DFT results

At the PET-OMAD-S+D3(BJ) (machine-learned potential) level, SnSiSSe3 in P21/m (remark: doubtful: it relaxed to a cell whose proportions differ from the given one's by over 8%) shows a VRH shear modulus G of 26.42 GPa, a Young's modulus E in the Hill approximation of 66.61 GPa and a ν (Hill average) of 0.261.
According to PET-OMat-S (machine-learned potential), Au2Ni2SnBi in Cmcm has a VRH shear modulus G of 25.58 GPa, a Young's modulus E in the Hill approximation of 70.36 GPa, a ν (Hill average) of 0.375, a polycrystalline longitudinal sound velocity of 3.234 km s⁻¹, a transverse sound velocity vt of the polycrystalline aggregate of 1.444 km s⁻¹ and a θD from elastic constants of 182.0 K.
According to PET-OMAD-S (machine-learned potential), TlAgCdS2 in P2/c has a VRH shear modulus G of 8.18 GPa, a Young's modulus E in the Hill approximation of 22.28 GPa, a ν (Hill average) of 0.362, a polycrystalline longitudinal sound velocity of 2.401 km s⁻¹, a transverse sound velocity vt of the polycrystalline aggregate of 1.117 km s⁻¹ and a θD from elastic constants of 128.5 K.
According to DFT (LDA), Mg2NiCd in Fm-3m (constrained to the Mg2NiCu lattice) (remark: doubtful) has a VRH shear modulus G of 44.81 GPa, a Young's modulus E in the Hill approximation of 122.5 GPa and a ν (Hill average) of 0.367.
At the MACE-MPA-0 (machine-learned potential) level, RuIr8 in I4/mmm shows a VRH shear modulus G of 235.6 GPa, a Young's modulus E in the Hill approximation of 598.5 GPa, an elastic constant C11 of 765.6 GPa, an elastic constant C12 of 233.6 GPa, an elastic constant C13 of 304.2 GPa and an elastic constant C33 of 695.2 GPa.
According to DFT-PBEsol, Rb5RhSO2 in P4/mmm has a VRH shear modulus G of 10.58 GPa, a Young's modulus E in the Hill approximation of 27.59 GPa, an elastic constant C11 of 42.85 GPa, an elastic constant C12 of 6.86 GPa, an elastic constant C13 of 12.93 GPa and an elastic constant C33 of 65.96 GPa.
At the SevenNet-l3i5 (machine-learned potential) level, ordered CuAl0.5In0.5O2 in R-3m (constrained to the Cu2InGaO4 lattice) shows a VRH shear modulus G of 42.41 GPa, a Young's modulus E in the Hill approximation of 114.3 GPa, an elastic constant C11 of 152.1 GPa, an elastic constant C12 of 83.36 GPa, an elastic constant C13 of 88.95 GPa and an elastic constant C33 of 389.7 GPa.
At the EAM (force field) level, Fe6CoNi in P-6m2 shows a VRH shear modulus G of 30.79 GPa, a Young's modulus E in the Hill approximation of 85.36 GPa, an elastic constant C11 of 174.1 GPa, an elastic constant C12 of 145.0 GPa, an elastic constant C13 of 61.40 GPa and an elastic constant C33 of 242.8 GPa.
According to PET-MAD-S 1.6 (machine-learned potential), TaTiSi2 in R-3m has a VRH shear modulus G of 54.53 GPa, a Young's modulus E in the Hill approximation of 144.7 GPa, an elastic constant C11 of 215.3 GPa, an elastic constant C12 of 79.33 GPa, an elastic constant C13 of 124.3 GPa and an elastic constant C33 of 167.0 GPa.
At the SevenNet-0+D3(BJ) (machine-learned potential) level, BaSrCuAsO in P-1 shows a VRH shear modulus G of 22.65 GPa, a Young's modulus E in the Hill approximation of 57.37 GPa, a Γ-point frequency of the computational cell's topmost phonon branch of 421.4 cm⁻¹, a ν (Hill average) of 0.267, a polycrystalline longitudinal sound velocity of 3.564 km s⁻¹ and a transverse sound velocity vt of the polycrystalline aggregate of 2.010 km s⁻¹.
At the DFT-PBEsol level, PbCdSn2S4 in P2/m shows a VRH shear modulus G of 27.48 GPa, a Young's modulus E in the Hill approximation of 72.19 GPa, a ν (Hill average) of 0.313, a polycrystalline longitudinal sound velocity of 4.064 km s⁻¹, a transverse sound velocity vt of the polycrystalline aggregate of 2.119 km s⁻¹ and a θD from elastic constants of 247.4 K.
At the PET-OMat-S (machine-learned potential) level, Ta2InSe2S2 in Cc (Cc ordering, 71% unlike pairs) shows a VRH shear modulus G of 17.83 GPa, a Young's modulus E in the Hill approximation of 43.87 GPa, a Γ-point frequency of the computational cell's topmost phonon branch of 348.1 cm⁻¹, a configurational energy (Imm2 ordering taken as zero) of 2.271 meV per atom, a ν (Hill average) of 0.230 and a polycrystalline longitudinal sound velocity of 2.745 km s⁻¹.